Computed values

the Hf-Ta-Os compound HfTa2Os2 (I4/mmm) was studied in DFT-r2SCAN, where its density equals 18.19 g/cm³, its energy above competing phases equals 33 meV/atom, its cohesive energy equals 8.21 eV/atom and its states at Fermi level equals 0.42 per eV per atom.
skutterudite NiSb3 was studied in DFT-r2SCAN, where its density equals 7.27 g/cm³, its energy above competing phases equals 15 meV/atom, its cohesive energy equals 3.20 eV/atom and its states at Fermi level equals 0.63 per eV per atom.
the Sr-Zn compound SrZn3 (P63/mmc) was studied in DFT-PBE, where its density equals 5.03 g/cm³, its energy above competing phases equals 51 meV/atom, its cohesive energy equals 1.42 eV/atom and its states at Fermi level equals 0.51 per eV per atom.
Within DFT-r2SCAN, rock-salt magnesium sulfide is found to have a density of 2.66 g/cm³, an energy above competing phases of -842 meV/atom and a cohesive energy of 4.01 eV/atom. In experiments on MgS (Fm-3m), the density is 2.68 g/cm³ (cubic, theoretical density) and the cohesive energy is 739 kJ/mol (heats of formation).
Within DFT-r2SCAN, SrAu2Ge2 (I4/mmm) is found to have a density of 9.71 g/cm³, an energy above competing phases of -7 meV/atom, a cohesive energy of 3.79 eV/atom and a states at Fermi level of 0.30 per eV per atom. In the lab, it shows a density of 9.89 g/cm³ (ThCr2Si2 type, X-ray density, X-ray diffraction).
LiScZn2Si2 (P-3m1) was studied in DFT-r2SCAN, where its density equals 4.22 g/cm³, its energy above competing phases equals 21 meV/atom, its cohesive energy equals 3.37 eV/atom and its states at Fermi level equals 0.20 per eV per atom.
Within DFT-r2SCAN, tetragonal neodymium vanadate is found to have a density of 4.93 g/cm³ and an energy above competing phases of -252 meV/atom.
B2BeK2O5 (C2) was studied in DFT-r2SCAN, where its density equals 2.35 g/cm³, its energy above competing phases equals 46 meV/atom and its cohesive energy equals 5.73 eV/atom.
Within DFT-r2SCAN, the thallium molybdenum selenide Tl2MoSe4 (I-42m) is found to have a density of 5.73 g/cm³, an energy above competing phases of 59 meV/atom and a cohesive energy of 3.32 eV/atom.
Within r2SCAN+U, layered LiCrO2 (R-3m) is found to have a density of 4.33 g/cm³ and an energy above competing phases of -139 meV/atom.
Within DFT-r2SCAN, the strontium magnesium germanide SrMg4Ge (Cmcm) is found to have a density of 2.90 g/cm³, an energy above competing phases of 49 meV/atom, a cohesive energy of 2.36 eV/atom and a states at Fermi level of 0.32 per eV per atom.
Within DFT-r2SCAN, CsLa(SO4)2 (cesium lanthanum sulfate) (P21/c) is found to have a density of 4.07 g/cm³, an energy above competing phases of -45 meV/atom and a cohesive energy of 5.07 eV/atom. Experimentally, it has a density of 4.13 g/cm³ (monoclinic, calculated from X-ray cell).
the zirconium platinum silicide ZrPtSi (Pnma) was studied in DFT-PBEsol, where its density equals 10.84 g/cm³ and its states at Fermi level equals 0.11 per eV per atom.
the strontium calcium chloride SrCa2Cl6 (P-31m) was studied in r2SCAN+rVV10, where its density equals 2.43 g/cm³, its energy above competing phases equals 32 meV/atom and its cohesive energy equals 4.40 eV/atom.
As3Lu2O12Rb3 (C2) was studied in DFT-r2SCAN, where its density equals 5.56 g/cm³ and its cohesive energy equals 4.97 eV/atom.
the barium arsenide BaAs3 (C2/m) was studied in r2SCAN+rVV10, where its density equals 5.48 g/cm³, its energy above competing phases equals -26 meV/atom, its cohesive energy equals 3.65 eV/atom and its states at Fermi level equals 0.06 per eV per atom.
Within DFT-r2SCAN, the Li-Rh-Cu compound Li2RhCu (Pmmm) is found to have a density of 5.98 g/cm³, an energy above competing phases of 24 meV/atom, a cohesive energy of 3.22 eV/atom and a states at Fermi level of 0.36 per eV per atom.
Within DFT-r2SCAN, ClORb3 (Cmcm) is found to have a density of 3.37 g/cm³, an energy above competing phases of 17 meV/atom and a cohesive energy of 2.80 eV/atom.
Within r2SCAN+rVV10, the cesium mercury scandium iodide CsHgScI6 (R3) is found to have a density of 4.78 g/cm³, an energy above competing phases of 118 meV/atom and a cohesive energy of 2.66 eV/atom.
Within r2SCAN+rVV10, Ti2O3(C2O4) (P-1) is found to have a density of 3.20 g/cm³, an energy above competing phases of 99 meV/atom and a cohesive energy of 6.42 eV/atom.
PON (phosphorus oxynitride) (I212121) was studied in DFT-r2SCAN, where its density equals 2.72 g/cm³ and its cohesive energy equals 4.96 eV/atom.
Within DFT-r2SCAN, the Fe-Rh-Ir compound FeRhIr4 (Cmmm) is found to have a density of 18.53 g/cm³, an energy above competing phases of 24 meV/atom, a cohesive energy of 6.50 eV/atom and a states at Fermi level of 0.76 per eV per atom.
Within DFT-r2SCAN, the lanthanum gallium antimonide LaGaSb2 (I-42d) is found to have a density of 6.72 g/cm³, an energy above competing phases of 61 meV/atom, a cohesive energy of 3.78 eV/atom and a states at Fermi level of 0.24 per eV per atom.
Within DFT-PBEsol, the sodium palladium antimonide NaPd2Sb (Fm-3m) is found to have a density of 8.75 g/cm³ and a states at Fermi level of 0.44 per eV per atom.